Simulation summary

Task: estimate the RPBE result for diffusion of the Al self-interstitial along the Σ11 (113)[1-10] symmetric tilt grain boundary in L12 Al3Sc (remark: not checked against measurements).
Answer: segregation energy from the same defect in bulk Al3Sc (negative if bound) -1.47 eV

Task: estimate the RPBE result for diffusion of the Al self-interstitial along the coincidence interface of Al3Sc(111) with Ti-terminated TiN(111) (matched at 1:4 surface cells, rotated by 0°, TiN strained by -3.4% and -3.4%) (remark: the same calculation in r2SCAN missed its lab check; an idealized interface).
Answer: segregation energy from the same defect in bulk Al3Sc (negative if bound) -0.58 eV